cleavage of hydrogen from surface-bound NiHCl, with NiCl and H both staying adsorbed, on NiAl(100) terminated by aluminum / harmonic transition-state theory on r2SCAN+rVV10//rev-vdW-DF2 (remark: the same calculation in rev-vdW-DF2 missed its lab check on barriers) / log10 of the forward rate constant in s⁻¹ (200 °C): 5.8 / log10 of the forward rate constant in s⁻¹ (300 °C): 7.2 / log10 of the forward rate constant in s⁻¹ (400 °C): 8.1 / log10 of the backward rate constant in s⁻¹ (300 °C, per site at unit coverages): 9.2